Simulation summary

ordered ZnS<sub>0.5</sub>Te<sub>0.5</sub> (space group P-4m2)
functional: Stillinger-Weber (force field)
elastic stiffness constant C<sub>44</sub>: 37.83 GPa
polycrystalline Poisson's ratio ν (Hill average): 0.331
longitudinal sound velocity v<sub>l</sub> (polycrystalline): 5.194 km s⁻¹
aggregate shear-wave velocity V<sub>S</sub>: 2.609 km s⁻¹
Debye temperature from elastic wave velocities: 301.1 K

TiZrCN (space group P4/mmm), +3% strain applied along the [100] axis
functional: DFT-LDA
remark: without LO-TO splitting
maximum zone-center phonon frequency (no LO-TO splitting): 610 cm-1